Task: estimate the PET-OMAD-S (machine-learned potential) result for Pb4MgS4Se [C2/m].
Answer: G_VRH 27.45 GPa, aggregate Young's modulus Y (VRH) 69.38 GPa, Poisson's ratio from the Hill-averaged bulk and shear moduli 0.264, polycrystalline longitudinal elastic wave velocity vl 3.460 km/s, S-wave velocity of the polycrystalline material 1.960 km/s and Debye characteristic temperature from elastic data 223.0 K

Q: What does MACE-MPA-0 (machine-learned potential) give for Au2ZrMgSi2 [P-6m2]?
A: The G_VRH is 50.50 GPa, the aggregate Young's modulus Y (VRH) is 131.1 GPa, the elastic tensor component C11 is 184.4 GPa, the elastic tensor component C12 is 92.51 GPa, the elastic tensor component C13 is 71.88 GPa and the elastic tensor component C33 is 145.8 GPa.

Task: estimate the PET-OMat-S (machine-learned potential) result for Ca2RbCsSb2 [P4mm].
Answer: G_VRH 8.85 GPa, aggregate Young's modulus Y (VRH) 22.64 GPa, elastic tensor component C11 34.47 GPa, elastic tensor component C12 5.47 GPa, elastic tensor component C13 11.92 GPa and elastic tensor component C33 26.53 GPa

Task: estimate the MACE-MPA-0 (machine-learned potential) result for SnNi2O4 [Fd-3m] (remark: not the ground state).
Answer: G_VRH 53.74 GPa, aggregate Young's modulus Y (VRH) 146.1 GPa, elastic tensor component C11 221.2 GPa, elastic tensor component C12 148.2 GPa, elastic tensor component C44 69.69 GPa and ω_max(Γ) of the simulation cell 619.5 1/cm

Q: What does MACE-MPA-0 (machine-learned potential) give for Cu2CdGeS2Te2 [C2]?
A: The G_VRH is 18.03 GPa, the aggregate Young's modulus Y (VRH) is 48.15 GPa, the Poisson's ratio from the Hill-averaged bulk and shear moduli is 0.335, the polycrystalline longitudinal elastic wave velocity vl is 3.709 km/s, the S-wave velocity of the polycrystalline material is 1.847 km/s and the Debye characteristic temperature from elastic data is 211.6 K.

Task: estimate the SevenNet-l3i5 (machine-learned potential) result for CuTaGe [P4/nmm].
Answer: G_VRH 39.40 GPa, aggregate Young's modulus Y (VRH) 109.7 GPa, elastic tensor component C11 198.9 GPa, elastic tensor component C12 182.8 GPa, elastic tensor component C13 121.4 GPa and elastic tensor component C33 267.9 GPa

Q: What does PET-OMat-S (machine-learned potential) give for NiAlSb [F-43m]?
A: The G_VRH is 35.49 GPa, the aggregate Young's modulus Y (VRH) is 95.01 GPa, the elastic tensor component C11 is 152.1 GPa, the elastic tensor component C12 is 71.20 GPa, the elastic tensor component C44 is 32.52 GPa and the Poisson's ratio from the Hill-averaged bulk and shear moduli is 0.339.

Q: What does PET-OMat-S (machine-learned potential) give for Pb7SnTe8 [P4/mmm]?
A: The G_VRH is 17.99 GPa, the aggregate Young's modulus Y (VRH) is 46.43 GPa, the elastic tensor component C11 is 91.25 GPa, the elastic tensor component C12 is 9.62 GPa, the elastic tensor component C13 is 9.73 GPa and the elastic tensor component C33 is 91.44 GPa.

Task: estimate the AM05 result for half-Heusler SnAlLi.
Answer: G_VRH 34.41 GPa, aggregate Young's modulus Y (VRH) 82.81 GPa, elastic tensor component C11 80.97 GPa, elastic tensor component C12 29.26 GPa, elastic tensor component C44 41.67 GPa and Poisson's ratio from the Hill-averaged bulk and shear moduli 0.203

Q: What does PET-MAD-S 1.6 (machine-learned potential) give for AlGa2B3N2Sb4 [Cm]?
A: The G_VRH is 34.11 GPa, the aggregate Young's modulus Y (VRH) is 89.79 GPa, the Poisson's ratio from the Hill-averaged bulk and shear moduli is 0.316, the polycrystalline longitudinal elastic wave velocity vl is 4.790 km/s, the S-wave velocity of the polycrystalline material is 2.485 km/s and the Debye characteristic temperature from elastic data is 316.6 K.

Q: What does PET-OMAD-S (machine-learned potential) give for CdPb3Te4 [C2/m]?
A: The G_VRH is 17.96 GPa, the aggregate Young's modulus Y (VRH) is 47.31 GPa, the Poisson's ratio from the Hill-averaged bulk and shear moduli is 0.317, the polycrystalline longitudinal elastic wave velocity vl is 2.868 km/s, the S-wave velocity of the polycrystalline material is 1.484 km/s and the Debye characteristic temperature from elastic data is 156.3 K.

Q: What does DFT (PBEsol) give for CaTi2Ga4 [I4/mmm]?
A: The G_VRH is 54.13 GPa, the aggregate Young's modulus Y (VRH) is 135.2 GPa, the elastic tensor component C11 is 150.8 GPa, the elastic tensor component C12 is 70.02 GPa, the elastic tensor component C13 is 65.74 GPa and the elastic tensor component C33 is 111.7 GPa.

Q: What does MACE-MPA-0 (machine-learned potential) give for Hf3ZrNb2N6 [P-6m2]?
A: The G_VRH is 160.5 GPa, the aggregate Young's modulus Y (VRH) is 408.2 GPa, the elastic tensor component C11 is 521.0 GPa, the elastic tensor component C12 is 175.5 GPa, the elastic tensor component C13 is 187.6 GPa and the elastic tensor component C33 is 536.5 GPa.

Q: What does MACE-MPA-0 (machine-learned potential) give for Ti2FeZn3 [R-3m]?
A: The G_VRH is 57.99 GPa, the aggregate Young's modulus Y (VRH) is 150.4 GPa, the elastic tensor component C11 is 185.6 GPa, the elastic tensor component C12 is 90.59 GPa, the elastic tensor component C13 is 81.67 GPa and the elastic tensor component C33 is 235.6 GPa.

Q: What does DFT (PBEsol) give for Al4InP2N3 [R3m]?
A: The G_VRH is 51.68 GPa, the aggregate Young's modulus Y (VRH) is 135.5 GPa, the elastic tensor component C11 is 191.1 GPa, the elastic tensor component C12 is 78.36 GPa, the elastic tensor component C13 is 69.76 GPa and the elastic tensor component C33 is 267.8 GPa.

Q: What does MACE-MPA-0 (machine-learned potential) give for Zr6BSi2 [P-62m]?
A: The G_VRH is 76.07 GPa, the aggregate Young's modulus Y (VRH) is 189.8 GPa, the elastic tensor component C11 is 216.2 GPa, the elastic tensor component C12 is 78.86 GPa, the elastic tensor component C13 is 84.81 GPa and the elastic tensor component C33 is 200.0 GPa.